Simulation summary

Formula & Case & Theory & Remark & Result \\
\hline
non-crystalline Si3N4 with 4.3 surface NH2 and 4.3 surface NH per square nanometer & reaction Ru(dmbd)(CO)3 → Ru(dmbd)(CO)2* + CO (Ru(dmbd)(CO)3 = tricarbonyl(2,3-dimethylbutadiene)ruthenium) at a full inhibitor layer of acetylacetone (enol) (bound by Hacac + NH2* → C5H7O2* + NH3; 3.4 per nm²), less one molecule per cell,, 1.16 nm² cell, gas at 10 Pa & transition-state theory on optB88-vdW//r2SCAN+rVV10 & not checked against measurements; a higher saddle may lie on the way; a spectator ligand has slipped on or left its metal; from a constrained structure, not a true saddle; its edge-sharing tetrahedra may be unusually reactive; one patch of a glass that a learned potential made; the constraint may raise the top; the slab has a lower form; the true top may be higher; with estimated vibrations & log10 of the net rate per site in s⁻¹ at 150 °C, ignoring competing reactions -33.1; log10 of the net rate per site in s⁻¹ at 250 °C, ignoring competing reactions -26.9; log10 of the net rate per site in s⁻¹ at 350 °C, ignoring competing reactions -22.6 \\
bare Ru(0001) & reaction Ru(PhEt)(Et-chd) → Ru(PhEt)* + Et-chd* (Ru(PhEt)(Et-chd) = (1-ethyl-1,4-cyclohexadiene)(ethylbenzene)ruthenium) at a full inhibitor layer of acetylacetone (enol) (bound by Hacac → C5H7O2* + ½ H2; 2.5 per nm²), less one molecule per cell,, 1.57 nm² cell, gas at 10 Pa & transition-state theory on optB88-vdW//r2SCAN+rVV10 & not checked against measurements; a spectator ligand has slipped on or left its metal; from a constrained structure, not a true saddle; the inhibitors move aside, over an unknown barrier; with estimated vibrations & log10 of the net rate per site in s⁻¹ at 150 °C, ignoring competing reactions -17.9; log10 of the net rate per site in s⁻¹ at 250 °C, ignoring competing reactions -14.4; log10 of the net rate per site in s⁻¹ at 350 °C, ignoring competing reactions -12.1 \\
amorphous SiO2 film surface with an areal OH density of 4.1/nm² & reaction O-[C3H9Si]* + CoCp2 → O-Co(C5H5)* + [C3H9Si]C5H5 (CoCp2 = bis(cyclopentadienyl)cobalt) at a full inhibitor layer of (dimethylamino)trimethylsilane (bound by SiMe3(NMe2) + H* → SiC3H9* + C2H7N; 2.8 per nm²), less one molecule per cell,, 1.45 nm² cell, gas at 10 Pa & transition-state theory on optB88-vdW//r2SCAN+rVV10 & not checked against measurements; a structure isn't fully relaxed; from a constrained structure, not a true saddle; one patch of a glass that a learned potential made; the final products' energy is unknown; the slab has a lower form; with estimated vibrations & log10 of the net rate per site in s⁻¹ at 150 °C, ignoring competing reactions -28.7; log10 of the net rate per site in s⁻¹ at 250 °C, ignoring competing reactions -23.4; log10 of the net rate per site in s⁻¹ at 350 °C, ignoring competing reactions -19.9 \\
amorphous Al2O3 film surface with an areal OH density of 7.2/nm² & reaction O-H* + MoCl5 → O-MoCl4* + HCl at a full inhibitor layer of methanesulfonic acid (bound by MeSO3H + OH* → CH3SO3* + H2O; 3.6 per nm²), less one molecule per cell,, 1.11 nm² cell, gas at 10 Pa & transition-state theory on rev-vdW-DF2//r2SCAN+rVV10 & not checked against measurements; one patch of a glass that a learned potential made; the slab has a lower form; with estimated vibrations & log10 of the net rate per site in s⁻¹ at 250 °C, ignoring competing reactions 1.3; log10 of the net rate per site in s⁻¹ at 400 °C, ignoring competing reactions 0.9; log10 of the net rate per site in s⁻¹ at 550 °C, ignoring competing reactions 0.7 \\
bare W(110) surface & reaction HfCp(OMe)3 → C8H13HfO3* + H* (by C-H scission; HfCp(OMe)3 = (cyclopentadienyl)trimethoxohafnium) at a full inhibitor layer of acetic acid (bound by AcOH → C2H3O2* + ½ H2; 7.4 per nm²), 1.48 nm² cell, gas at 10 Pa & transition-state theory on r2SCAN+rVV10 & not checked against measurements; assumes that the H is carried off; the inhibitors move aside, over an unknown barrier; with estimated vibrations & log10 of the net rate per site in s⁻¹ at 150 °C, ignoring competing reactions -32.6; log10 of the net rate per site in s⁻¹ at 250 °C, ignoring competing reactions -27.8; log10 of the net rate per site in s⁻¹ at 350 °C, ignoring competing reactions -24.5 \\
clean (001) surface of C54-TiSi2 & reaction Hf(NMe2)4 → C8H23HfN4* + H* (by C-H scission; Hf(NMe2)4 = tetrakis(dimethylamido)hafnium) at a full inhibitor layer of butanal (bound by butanal → C4H7O* + H*; 3.8 per nm²), 1.57 nm² cell, gas at 10 Pa & transition-state theory on optB88-vdW//r2SCAN+rVV10 & not checked against measurements; a product has no bond to the surface, and might desorb; an unconfirmed saddle; assumes that the H is carried off; the inhibitors move aside, over an unknown barrier; the slab has a lower form; with estimated vibrations & log10 of the net rate per site in s⁻¹ at 150 °C, ignoring competing reactions -4.7; log10 of the net rate per site in s⁻¹ at 250 °C, ignoring competing reactions -5.1; log10 of the net rate per site in s⁻¹ at 350 °C, ignoring competing reactions -5.5 \\
amorphous HfO2 film surface with an areal OH density of 6.7/nm² & reaction Hf(NEtMe)4 → HfC12H32N4(H)* (in which the surface's O-H bond parts, with what it took from the surface in brackets; Hf(NEtMe)4 = tetrakis(ethylmethylamido)hafnium) at a full inhibitor layer of butylphosphonic acid (bound by BuPO3H2 + OH* → PC4H10O3* + H2O; 3.3 per nm²), 1.19 nm² cell, gas at 10 Pa & transition-state theory on optB88-vdW//r2SCAN+rVV10 & not checked against measurements; an unconfirmed saddle; one patch of a glass that a learned potential made; the product can fall back, so it assumes a further step that takes 1 s; with estimated vibrations & log10 of the net rate per site in s⁻¹ at 150 °C, ignoring competing reactions -15.1; log10 of the net rate per site in s⁻¹ at 250 °C, ignoring competing reactions -16.1; log10 of the net rate per site in s⁻¹ at 350 °C, ignoring competing reactions -16.8 \\
AlN(0001), with NH2 on three in four of the top Al atoms and NH3 on the rest, carrying the product of N-H* + Mo(NtBu)2(NMe2)2 → N-Mo(NtBu)2(NMe2)* + HNMe2 & reaction Mo(NtBu)2(NMe2)* + H2 → MoH(NtBu)(NHtBu)(NMe2)*, 1.00 nm² cell, gas at 10 Pa & transition-state theory on r2SCAN+rVV10 & not checked against measurements; the polar slab has an unscreened field; the precursor's own reaction is doubtful; the product can fall back, so it assumes a further step that takes 1 s; with estimated vibrations & log10 of the net rate per site in s⁻¹ at 150 °C, ignoring competing reactions -19.6; log10 of the net rate per site in s⁻¹ at 250 °C, ignoring competing reactions -18.1; log10 of the net rate per site in s⁻¹ at 350 °C, ignoring competing reactions -17.1; log10 of the net rate per site in s⁻¹ at 450 °C, ignoring competing reactions -16.3 \\